Simulation summary

Formula; Space group; System; Functional; Remark; Result
AlI3* → AlI2* + I* on Al/Sc-terminated Al3Sc(111) with 4.3 preadsorbed N(CH3)2 per nm²; -; slab cell with a surface area of 1.16 nm²; r²SCAN+rVV10//rev-vdW-DF2; "the same calculation in rev-vdW-DF2 missed its lab check on clean surfaces' barriers; the layer rearranges into a higher form than its reference, and a lower one may exist; it binds differently on the clean surface"; energy of the transition state less that on the clean surface, both relative to the gas 2.45 eV
wurtzite aluminium nitride; P63mc; point defect Ir_{Al}, charge +1, spin 1/2, about C1 symmetry, nucleus: Al with 4 N at 1.87 to 1.92 Å, 3.17 Å from the atom with the most spin; r²SCAN on HSE06 geometries; the isotropic part lacks core polarization; "isotropic ²⁷Al hyperfine coupling a 21.4 MHz; axial ²⁷Al hyperfine coupling b (A∥ = a + 2b) 1.33 MHz"
non-crystalline In–Ga–Zn oxide with [In]:[Ga]:[Zn] = 2:1:1; -; O atom (neighbours Zn at 1.91 Å (which has 3 O), Zn at 1.97 Å (4 O), In at 2.15 Å (5 O), Zn at 2.19 Å (5 O)), quenched structure 7, no defects, broadening of 1 eV, energy axis shifted so the ZnO peak matches experiment; LAK with a full core hole on r²SCAN geometries; "not checked against measurements; a learned potential made the glass"; "peak cross-section of the O K-edge absorption (1st of 3 peaks) 1.15 Mb; peak cross-section of the O K-edge absorption (2nd of 3 peaks) 0.68 Mb; peak cross-section of the O K-edge absorption (3rd of 3 peaks) 0.50 Mb"
rock-salt magnesium monoxide; -; S_{O}-Vac_{O} pair, at the global minimum of its migration energy profile; DFT-HSE06; not checked against measurements; "relaxation volume (charge +2, Fermi level at the valence band top) 22.4 Å³; relaxation volume (charge +2, Fermi level at the conduction band bottom) 43.0 Å³"
hafnon (hafnium(IV) silicate); -; point defect Zn_{Hf}, μ_tot(q = +2) = 2 μB, μ_tot(q = +1) = 1 μB; DD-r²SCAN + one-dimensional multiphonon theory with HSE06 coupling; "the same atoms are lower as another defect; from an extrapolated curve; such values missed their lab check badly, and real capture can be far faster"; direct multiphonon capture cross-section at 300 K (hole capture at charge +1) 6.4e-19 cm²
amorphous In-Zn oxide (In:Zn = 5:1); -; "O atom (bonded to 4 In; to 3 In without the defect; 2.33 Å from the defect) at an O vacancy with one H 3.7 Å away (charge -1; as H on metal; the missing O was bonded to 3 In; the metals nearest to the vacant site are In at 1.9 Å, In at 2.0 Å, In at 2.4 Å, In at 2.7 Å and Zn at 4.0 Å)"; DFT-r2SCAN; "such values missed their lab check; a learned potential made the glass; the structure isn't a minimum in HSE06; it may ionize in a larger cell; metals trap two of the electrons, and in HSE06 such forms are almost never as stable as charge +1; the sign means little, as η is near 1"; "quadrupole coupling C_Q of ¹⁷O 2.63 MHz; field-gradient asymmetry η 0.91"
amorphous SiCN:H with a hydrogen content of 21 at.% (simulation cell Si46N32C26H28); -; reaction Si-H + H2 → Si-H + H2 of one molecule with one Si-H bond, single site chosen for low TS energy, bond length: 1.49 Å, attacked Si coordination: 1 H + 1 N + 2 C, leaving H coordination: 1 Si; r²SCAN+rVV10; "the glass is a bond-switching model; this glass's gap and easiest reactions may be those of defects"; zero-point correction to the energy of the molecule beside the bond before it reacts (relative to the free gas and the empty glass) 0.04 eV
nitrogen vacancy near the interface of (1-100)-oriented GaN with Si3N4; -; 6.3 Å from interface 2 on the GaN side, site with 4 Ga neighbors; HISS; "one site in one model; the same calculation in HSE06 missed its lab check"; "transition level above valence band of GaN (+1/0) 3.51 eV; transition level above valence band of GaN (0/-1) 3.60 eV"
Ru; P63/mmc; cleavage through a sheet of Ta on Ru sites in the (0001) plane, 15.79 Ta per nm² or 1 per primitive cell of the plane, neutral cell, cut between atomic planes 2.13 Å apart; DFT-r2SCAN; may be of another magnetic state; traction (at a rigid opening of 2.2 Å) 8.14 GPa
reaction HI* → H* + I* on Ru/Si-terminated CsCl-type RuSi(110) precovered with 5.1 I per nm²; -; slab cell with a surface area of 0.97 nm²; RPBE//rev-vdW-DF2; the reactant is unbound in this method, so this means little; activation barrier from the adsorbed reactant 0.29 eV
tungsten monocarbide; P-6m2; vacancy-mediated rhodium diffusion, on the C sublattice, in a pair with one C vacancy; DFT-r2SCAN; "not checked against measurements; the host rearranges differently round the pair and the lone vacancy"; solute-vacancy binding energy (positive if they attract) 1.16 eV
pristine (0001) face of the α polymorph of Al2O3; -; ordered monolayer of the carboxylic acid C8H8O2 (R-COOH → RCOO* + H*, R = benzyl, H* on a surface anion), packing density 3.41 molecules/nm², 2 per supercell; BEEF-vdW on rev-vdW-DF2 geometries; "this kind of calculation missed its lab check; such changes were mostly too negative"; change in work function on coating (the step in the vacuum level, with no band bending) -1.13 eV
the reaction CH3OH* → CH3O* + H* on Ir(211) precovered with 1.6 hfac per nm²; -; 1.82 nm² cell, hfac: hexafluoroacetylacetonate; harmonic transition-state theory on r²SCAN+rVV10//rev-vdW-DF2; the same calculation in rev-vdW-DF2 missed its lab check on clean surfaces' barriers; "log10 of the forward rate constant in s⁻¹ (200 °C) 4.6; log10 of the forward rate constant in s⁻¹ (300 °C) 6.0; log10 of the forward rate constant in s⁻¹ (400 °C) 7.1; log10 of the backward rate constant in s⁻¹ (300 °C, per site at unit coverages) 1.6"
Al- and P-codoped o-Hf0.5Zr0.5O2 (Pca2₁), Al at 3.12% and P at 3.12% of the cation sublattice; -; relaxed lattice parameters and positions (zero stress), one Hf15Zr15AlPO64 SQS, no configurational averaging; DFT-r2SCAN; not checked against measurements; mean optical permittivity 4.73
SiH3Cl* → SiH2Cl* + H* on Si-terminated TaSi2(10-12) with 11.8 Si/nm² preadsorbed; -; slab cell with a surface area of 1.53 nm²; RPBE//rev-vdW-DF2; -; "reverse activation barrier from the separately adsorbed products 1.74 eV; energy of the transition state relative to the gas-phase reactant 0.81 eV"
gaseous As(SH)2; -; name: bis(sulfanyl)arsenic; binary-encounter-Bethe (BEB) theory on G0W0 levels//ωB97X-D3(BJ); not checked against measurements; "total electron-impact ionization cross section at 8 eV 0.0514 Å²; total electron-impact ionization cross section at 10 eV 0.436 Å²; total electron-impact ionization cross section at 12 eV 1.47 Å²; total electron-impact ionization cross section at 15 eV 3.60 Å²; total electron-impact ionization cross section at 20 eV 6.84 Å²; total electron-impact ionization cross section at 30 eV 10.7 Å²"
amorphous In-Zn oxide (In:Zn = 1:2); -; "O atom (bonded to 2 In and 2 Zn; 3.34 Å from the defect) at an O vacancy (charge 0; the missing O was bonded to 2 In and 1 Zn; nearest metals Zn at 1.6 Å, In at 1.7 Å, In at 1.8 Å, In at 3.3 Å and Zn at 3.6 Å)"; LAK on r²SCAN geometries; "such values missed their lab check; a learned potential made the glass"; quadrupole coupling C_Q of ¹⁷O 1.64 MHz
wurtzite GaN; P63mc; B on Ga's site next to Be on Ga's site, charge 0, spin 1/2, about Cs symmetry, nucleus: Be with 3 N at 1.70 to 1.71 Å, part of the defect, 2.83 Å from the atom with the most spin; DFT-HSE06; -; net p spin on the atom (in its PAW sphere) -0.001 electrons
reaction TiCp2* → Ti(Cp)* + (Cp)* on Si/Ti-terminated Ti5Si3(0001); -; -; r²SCAN+rVV10//rev-vdW-DF2; "this method puts whole depositions too far uphill; run without spin, with rev-vdW-DF2's change with spin added; the program warned about an electronic state"; reaction energy (each species adsorbed separately) -0.16 eV
Au(111) with 0.9 F per nm² on its terrace; -; etch step *AuF + *F → AuF2(g) (the Au is an adatom, and takes F from the terrace), 1.16 nm² cell; r²SCAN+rVV10; the open-shell product is less sure; zero-point correction to the reaction energy (to the separated products) 0.00 eV
interstitial Rh atom in amorphous SiOC with 9% C and no H; -; charge state +1, E_F at midgap, averaged over the lowest-energy site of each cell; DFT-r2SCAN; "not checked against measurements; the glass is a bond-switching model"; "solution energy (against bulk Rh) 3.23 eV; solution energy (against a free Rh atom) -2.18 eV"
ZB indium monophosphide; -; point defect Au_{i}, q = +1; DFT-HSE06; -; "distance from Au to P (the 3 nearest P) 2.50 Å; distance from Au to In (the 3 nearest In) 2.76 Å"
hafnium zirconate; Pc; point defect Pt_{Hf}, polar orthorhombic phase, Hf and Zr in alternate (001) planes, charge +1, spin 1/2, about C1 symmetry, nucleus: O with 2 Hf at 2.01 to 2.18 Å and 1 Zr at 2.16 Å, 2.76 Å from the atom with the most spin; r²SCAN on HSE06 geometries; in a test radical the isotropic part was over 25% off the all-electron value; "isotropic ¹⁷O hyperfine coupling a -3.12 MHz; axial ¹⁷O hyperfine coupling b (A∥ = a + 2b) -3.09 MHz"
Pt substituting for Si, plus added H, near the interface of the HfO2/SiO2 stack on Si0.75Ge0.25(001) strained to Si; -; 3.1 Å into the Si0.75Ge0.25 from interface 1, its upper (001) face against SiO2; HISS; "one site in one model; one charge is only metastable; not checked against measurements"; transition level above valence band of Si0.75Ge0.25 (-1/-2) 1.39 eV